Simulation summary

formula, symmetry, system, theory, remark, result
aqueous cleavage of the Si-O bond of SiH(OH)2-OSiH3 (a cluster model of hydrogen silsesquioxane) by water (helped by H3PO4), -, "explicit solvation by 3 further H2O, 1 mol dm⁻³ etchant, by an associative mechanism", r2SCAN-D4/SMD//B3LYP-D4, this method missed its lab check; the change with temperature is unreliable, log10 of the per-bond transition state theory rate in s⁻¹ at 80 °C in 1 M etchant 0.9; log10 of the per-bond transition state theory rate in s⁻¹ at 160 °C in 1 M etchant 1.1
ferroelectric Pca2_1 Hf0.5Zr0.5O2(001) film sandwiched between W(110) electrodes under short-circuit conditions, -, "8 cation planes thick, ordered alloy, bcc W strained to fit the film, abrupt single-domain model, polarization counted from cubic fluorite, with 1/2 N added for each outermost cation at its top interface, at the bottom electrode", LDA on r2SCAN+rVV10 geometries, the same calculation in r2SCAN+rVV10 missed its lab check; includes any change in the interface's bonding, n-type SBH difference between polarization states (away from minus toward the electrode) -0.26 eV
dissociation step *CH3CH(CH3)NC(CH3)NC(CH2)CH3 → *CH3CH(CH3)NC(CH3)N + *CH3CCH2 on the Al-terminated (001) facet of theta-phase CuAl2, -, -, optB88-vdW//rev-vdW-DF2, not checked against measurements, ΔrE for separately adsorbed species -1.11 eV
unsupported 6-cation-layer (101) slab cleaved from ferroelectric o-ZrO2 (Pca21), -, "polar axis along c, 3 H2O adsorbed on each surface and 1 H⁺ transferred from the positive to the negative surface per 37 Å² cell", r2SCAN+rVV10, not checked against measurements, average nearest-neighbour bond length in cation plane 1 starting from the polarisation's positive face 2.109 Å; average nearest-neighbour bond length in cation plane 2 starting from the polarisation's positive face 2.171 Å; average nearest-neighbour bond length in cation plane 3 starting from the polarisation's positive face 2.147 Å; average nearest-neighbour bond length in cation plane 4 starting from the polarisation's positive face 2.144 Å; average nearest-neighbour bond length in cation plane 5 starting from the polarisation's positive face 2.143 Å; average nearest-neighbour bond length in cation plane 6 starting from the polarisation's positive face 2.138 Å
zinc indium gallium oxide (ZnInGaO4), R3m, Mn(i) center, r2SCAN, the guest may have taken a host atom's site; this charge state isn't settled, Bader charge on Mn for defect charge state q = +5 2.01 e
amorphous oxide with a metal composition of In:Ga:Zn = 1:1:2, -, "O atom (bonded to 2 In and 1 Zn; 2.77 Å from the defect) at interstitial H (charge +1; as a hydroxyl; nearest metals In at 2.5 Å, Zn at 2.5 Å, In at 2.7 Å, In at 2.7 Å and Zn at 2.7 Å)", LAK on r2SCAN geometries, such values missed their lab check; a learned potential made the glass, oxygen-17 quadrupolar coupling C_Q 5.53 MHz
DB_N (back bonds to two Si) near the Si(110)/SiO2 interface (nitrided SiO2), -, 0.2 Å from interface 2 on the Si side, HSE06, one site in one model; the defect moves or rebonds away from this site, "net spin magnetic moment in charge state +1 0.00 Bohr magnetons; shortest bond distance from the N atom, to a neighbouring Si, charge state +1 1.689 Å; IAO charge on the nitrogen atom (q = +1) -1.06 e"
"Sn(NMe2)4 adsorbed on bare CoSi2(111), ending in a Si-Co-Si trilayer", -, "intact molecule, surface coverage 0.91 nm^-2", r2SCAN+rVV10, "not checked against measurements; partly dissociated, with a bond stretched by over 18%; at best metastable, as a reacted form is lower in r2SCAN+rVV10", "adsorption energy, defined as E(adsorbate/surface) − E(surface) − E(free adsorbate) -4.24 eV"
gaseous InH3(NHMe2), -, name: (dimethylamine)trihydridoindium, ωB97X-D3(BJ), -, zero-point vibrational energy 3.102 eV
4H-SiC, -, "V(C)–As(Si) center, at the h site of Si and the k site of C, spin moment 0 μB in charge state +3 and 1 μB in charge state +2", HISS, the pair isn't bound at some charges; such values missed their lab check, "vertical optical emission energy, conduction band to defect, charge +3 before capture 2.01 eV; optical ionization energy (vertical) for electron detrapping from charge +2 3.16 eV; vertical emission energy for radiative hole capture at charge state +2 0.52 eV; E_abs for hole photoemission to the valence band from q = +3 (vertical) 1.67 eV"
COH_ads → OH_ads + C_ads step on Si-terminated TiSi2(111) with the C54 structure, -, -, rev-vdW-DF2, this method missed its lab check, energy barrier for the surface reaction from the adsorbed initial state 0.24 eV
gaseous MoF(NH2)⁻, -, "quartet, anion of: amidofluoromolybdenum", ωB97X-D3(BJ), a ground state's spin is unsure, stockholder (Hirshfeld) charge on Mo -0.24 e; stockholder (Hirshfeld) charge on F -0.42 e; stockholder (Hirshfeld) charge on the amido ligand -0.34 e; Hirshfeld spin density on Mo 2.90; Hirshfeld spin density on F 0.06; Hirshfeld ρ_spin(NH2) 0.04